CaFe2SnO6 [R3] by r2SCAN+U → electron mass (in the ab plane) 2.5 m_e, electron mass (along c) 12 m_e